compound & space group & system & method & remark & result \\
\hline
initially bare Cu(100), after adsorbing 7.9 S per nm² & - & 1.01 nm² cell & r2SCAN+rVV10 & - & number of broken back bonds per cell 0 \\
Ru at the Σ3(111)[1$\bar{1}$0] coherent twin boundary in fcc Rh & - & sitting substitutionally on Rh positions, solute excess counted as 3.2 solute atoms per nm² & r2SCAN meta-GGA & the solute's site lies off the boundary plane & min. Ru-Rh interatomic distance, d$_{min}$ 2.67 Å; Bader charge on the ruthenium solute 0.22 e; additional expansion perpendicular to the boundary plane vs. the clean boundary -0.01 Å \\
amorphous oxide of In and Zn in the atomic ratio 1:3 & - & O atom (bonded to 1 In and 3 Zn; to 1 In and 4 Zn without the defect; 2.57 Å from the defect) at an O vacancy (charge +2; the missing O was bonded to 1 In and 4 Zn; nearest metals Zn at 2.0 Å, Zn at 2.1 Å, Zn at 2.3 Å, In at 2.4 Å and Zn at 3.0 Å) & r2SCAN meta-GGA & such values missed their lab check; a learned potential made the glass; includes a lasting rearrangement of the glass & ¹⁷O quadrupole coupling C_Q (eQV_zz/h) -2.76 MHz; electric-field-gradient (EFG) asymmetry η 0.74 \\
a Si vacancy with added 2 H near the interface of nitrided SiO2 on 4H-SiC(11-20) & - & 2.2 Å into the 4H-SiC from interface 1 & r2SCAN meta-GGA & one site in one model; the defect moves or rebonds away from this site; includes a wider rearrangement of the stack; a broken-symmetry spin state; not checked against measurements & −ΔE for the capture of 2 free H atoms, with q = 0 before and after capture 7.92 eV \\
wurtzite gallium mononitride & P6$_3$mc & (Be$_{Ga}$–Zn$_{Ga}$) defect complex, charge -1, spin 1/2, about C1 symmetry, nucleus: N with 1 Be at 1.83 Å and 3 Ga at 1.94 to 1.95 Å, 2.82 Å from the atom with the most spin & HSE06 hybrid DFT & - & ¹⁴N Fermi contact hyperfine constant 11.5 MHz; axial part b of the ¹⁴N hyperfine interaction (A∥ = a$_{iso}$ + 2b) 3.90 MHz; C$_Q$(¹⁴N) -0.65 MHz; EFG asymmetry (V$_{xx}$ − V$_{yy}$)/V$_{zz}$ 0.50; Voronoi spin population of the atom 0.073 electrons; net s-electron spin within the atom's projector augmented-wave sphere 0.005 electrons \\
gaseous AlCl & - & name: aluminium monochloride & binary-encounter-Bethe (BEB) theory on G0W0 levels//ωB97X-D3(BJ) & not checked against measurements & total cross section for ionization by electron impact at 10 eV 0.162 Å²; total cross section for ionization by electron impact at 12 eV 0.690 Å²; total cross section for ionization by electron impact at 15 eV 2.03 Å²; total cross section for ionization by electron impact at 20 eV 3.96 Å²; total cross section for ionization by electron impact at 30 eV 6.03 Å²; total cross section for ionization by electron impact at 50 eV 7.17 Å² \\
bare (110)-oriented NiAl surface & - & ordered monolayer of the sulfonic acid C4H10O3S (R-SO3H → RSO3* + ½ H2, R = butyl) & rev-vdW-DF2 & not checked against measurements; a small difference, which magnifies errors & reaction energy per additional molecule as coverage goes from 3.46 to 4.33 nm⁻² (negative if favourable) -1.9 eV \\
hydroxylated bixbyite In2O3(111), with 3.4 bridging OH per nm² & - & surface O atom (bonded to In, and to Si of the adsorbate; accepting an H bond from O; 0.6 Å above the adsorbate-free surface's top heavy atom) beside reacted SiMe3Cl (split into C3H9Si (on O) and Cl (on In)), coverage 0.56 per nm² & r2SCAN on r2SCAN+rVV10 geometries & other products may be lower & O Bader charge (ground state) -1.47 e; O Bader charge (core-hole state, incl. hole charge) -0.87 e \\
aqueous cleavage of the Si-O bond of Si-OH at a bridgehead of the cage Si(OSiH2O)3SiH (a cluster model of SiO2) by water & - & neat H₂O, associative path, 3 added explicit H₂O & r2SCAN-D4/SMD//B3LYP-D4 & this method missed its lab check; in ωB97M-V/SMD it lies below a neighboring minimum, so is no barrier from that side & ΔG$_{TS1}$ relative to the sum of the isolated reactants (Si–O bond making, T = 25 °C) 48.3 kJ/mol; TS2 free energy vs. free reactants (2 H transfers, 25 °C) 68.7 kJ/mol; G$_{rel}$ of the 3rd TS (2 H transfers, T = 25 °C, separated reactants as reference) 68.7 kJ/mol \\
wurtzite aluminium nitride & - & (Ti$_{Al}$–Y$_{Al}$) defect complex, charge 0, spin 1/2, about Cs symmetry, nucleus: Al with 4 N at 1.87 to 1.91 Å, 2.95 Å from the atom with the most spin, mean of 2 alike & PBEsol on HSE06 geometries & the isotropic part lacks core polarization & isotropic hyperfine parameter a for ²⁷Al 3.07 MHz; ²⁷Al anisotropic hyperfine constant b (A∥ = a + 2b) 0.48 MHz \\
Si dangling bond (backed by three N) with the Si replaced by P, near the interface of Si$_3$N$_4$ on the polar faces of Al$_{0.25}$Ga$_{0.75}$N & - & 5.1 Å into amorphous Si$_3$N$_4$ from interface 2 (N face, (000$\bar{1}$), of Al$_{0.25}$Ga$_{0.75}$N) & HISS & one site in one model; a metastable level in HSE06; a nearby site is lower; a lower state of another sort isn't counted; the same calculation in HSE06 missed its lab check & +1/0 trap level above the Al$_{0.25}$Ga$_{0.75}$N valence band edge 1.58 eV \\
bare α-quartz SiO$_2$(0001) closed by siloxane bridges & - & etch step (*O)3SiF + HCl(g) → (*O)2SiClF + *OH (HCl breaking the Si-O back bond; once the site has reacted with 1 HF), periodic slab with a lateral area of 1.44 nm² & HSE06-D3(BJ)//r2SCAN+rVV10 with a CCSD(T) cluster correction & not checked against measurements & energy of adsorption before reaction (negative = favourable) -0.23 eV; product energy minus the sum of the isolated reactant energies 0.94 eV \\